Simulation summary

| formula | space group | case | expt. | method | remark | result |
|---|---|---|---|---|---|---|
| Ba4In2O | P21/m | - | - | DFT-r2SCAN | - | lattice parameter a 8.506 Å; cell length b 7.552 Å; c-axis lattice parameter 9.175 Å |
| Au3Hf2 | I4/mmm | - | - | DFT-r2SCAN | - | average DOS within approximately ±0.2 eV of the Fermi level 0.634 states/eV per atom |
| CaGa4Pt6Sr | P6/mmm | - | - | SevenNet-0 (machine-learned potential) | - | formation energy -0.85 eV per atom |
| (010)-oriented Al2As3B surface | Imm2 | 11.4 Å film | - | DFT-r2SCAN | - | electron affinity 3.97 eV |
| Ag3S6Sc2Y | P31m | - | - | DFT-r2SCAN | - | hole effective mass mh* harmonically averaged over directions 0.795 m0; Voigt–Reuss–Hill shear modulus 22.33 GPa; Hill-averaged Young's modulus 60.52 GPa; mixing enthalpy with respect to P3m1 YAgS2 and P3m1 ScAgS2 4.409 meV atom⁻¹; ν (Hill average) 0.355; speed of sound (longitudinal, polycrystalline) 4.727 km s⁻¹ |
| palladium phosphide sulfide | Pbcn | - | band gap 1.4 eV (single crystal, 300 to 450 K, thermal gap, twice the activation energy, resistivity vs temperature) | rVV10 | - | theoretical Eg (direct) 0.929 eV |
| B2PSb | R3m | neutral V_Sb center (site 1 of 2), 32-atom cell | - | r2SCAN+D3(BJ) | - | total spin magnetic moment of the cell 1 μ_B; maximum spin magnetic moment on a single atom 0.360 μ_B |
| AuRbTe2Zn | Cmme | - | - | BLYP+D3(BJ) | - | theoretical band-gap energy 1.56 eV |
| Sr3FeN3 | P63/m | Bi substituting for Sr, 1 in 12 | - | DFT-HSE06 | doubtful: it includes the strain energy of another functional's geometry | ΔE_sub 2.34 eV |
| Mg4Rh2Ag3 | P-3m1 | (10-10) surface, 11.5 Å film | - | DFT (LDA) | doubtful: it includes the strain energy of another functional's geometry | surface energy σ 1.79 J/m^2 |
| O3-cobalt dioxide | - | 2D form, 2 layers | - | DFT-r2SCAN | - | average DOS within approximately ±0.2 eV of the Fermi level 0.640 states/eV per atom; spin polarization P close to the Fermi level -99.41 %; maximum spin magnetic moment on a single atom 0.703 μ_B |
| Mn5Si3-type Zr5Si3 | P63/mcm | - | - | DFT-HSE06 | - | average DOS within approximately ±0.4 eV of the Fermi level 0.376 states/eV per atom |
| SSe5Zn6 | Pmm2 | Cd_Zn center (site 3 of 4), 1 in 24 | - | DFT-r2SCAN | - | lattice parameter a 3.986 Å; cell length b 11.98 Å; c-axis lattice parameter 5.630 Å; doped-site bond distance d_avg, averaged over the 4 nearest neighbours 2.607 Å; atomic volume change ΔΩ/Ω0 1.029 % |
| (110)-oriented TiVZn4 surface | P4/mmm | 3.8 Å film | - | PBEsol+SOC | - | electron work function 4.26 eV |
| AgAuCs3I | C2/c | - | - | DFT-HSE06 | - | ρ_calc 4.005 g cm⁻³; mean nearest-neighbor separation 3.813 Å; lattice parameter a 9.435 Å; cell length b 16.42 Å; c-axis lattice parameter 9.426 Å; angle β between the conventional lattice vectors a and c 109.4 deg |
| Hf3Rh4In | C2/m | - | - | HISS | - | average DOS within approximately ±0.4 eV of the Fermi level 0.454 states/eV per atom |
| Al4MoTi | I-4m2 | vanadium incorporated on the molybdenum sublattice, 1 in 4 | - | DFT-PBEsol | - | ΔE_sub -0.11 eV |
| Ga2Pt3ZnZr3 | Amm2 | - | - | DFT-r2SCAN | - | cell volume per atom 17.5 Å3/atom |
| (100)-oriented AlKO6Ti2 surface | C2/c | 8.4 Å film | - | DFT-HSE06 | - | mean nearest-neighbor separation 1.819 Å; vertical distance between the film's topmost and bottommost nuclei 7.738 Å; smallest interatomic separation 1.660 Å |
| (110)-oriented AgAuMn surface | I4mm | 11.8 Å film | - | DFT-HSE06 | - | electron work function 4.35 eV |
| (101)-oriented B2CoFe2 surface | P4/mbm | 6.3 Å film | - | DFT-HSE06 | doubtful: it includes the strain energy of another functional's geometry | surface energy σ 3.05 J/m^2 |
| (11-20)-oriented SSb2Sc3 surface | P-3m1 | 7.8 Å film | - | DFT-HSE06 | doubtful: it includes the strain energy of another functional's geometry | surface energy σ 0.97 J/m^2 |
| Pb2SeSnTe2 | P3m1 | neutral Se_Sn center, 24-atom cell | - | DFT-r2SCAN | doubtful | maximum spin magnetic moment on a single atom 0.591 μ_B |
| LaY2ScO6 | Cm | (010) surface, 3.7 Å film | - | DFT-HSE06 | - | theoretical band-gap energy 4.26 eV |
| Nb2Ni3Si | P63/mmc | (10-10) surface, 12.5 Å film | - | vdW-DF3-opt2 | - | average DOS within approximately ±0.2 eV of the Fermi level 1.393 states/eV per atom |
| T2-Ta5B2Si | I4/mcm | neutral Si-on-B antisite, 32-atom cell, from the pure elements | - | r2SCAN+SOC | doubtful: it includes the strain energy of another functional's geometry | formation energy 0.49 eV |
| RbAlPH | P63mc | - | - | BEEF-vdW | - | theoretical widest gap in the density of states around EF 2.424 eV; theoretical E_gap (HOMO-LUMO) 2.424 eV |
| NbS8Sn3 | C2/m | 2D form, 2 layers | - | optB88-vdW | doubtful: the cells may differ in a second way, such as a distortion that only some of them made, so their differences needn't come from the stated change | cleaving energy 0.38 J/m^2 |
| BNb5Si3 | P63/mcm | Al_B center, 1 in 4 | - | DFT-PBEsol | - | average DOS within approximately ±0.4 eV of the Fermi level 0.459 states/eV per atom |
| Ta2W | Cmcm | (001) surface, 9.2 Å film | - | DFT-r2SCAN | - | surface energy σ 2.85 J/m^2 |
| AsAuTe | Pnma | neutral V_Te center, 24-atom cell, from the pure elements | - | SOGGA | doubtful: it includes the strain energy of another functional's geometry | formation energy 1.57 eV |
| La2Ni3Ru | R-3m | Ca_La center, 1 in 8 | - | vdW-DF-cx | doubtful: it includes the strain energy of another functional's geometry | ΔE_sub 0.41 eV |